{"formula": "monoclinic ordered Mg₀.₅Cd₀.₅Te₀.₅S₀.₅", "sg": "Cm", "xc": "PET-MAD-S 1.6 (machine-learned potential)", "alloy formation enthalpy from the Cm parent compounds MgCdS₂ and MgCdTe₂ [meV atom⁻¹]": 15.85}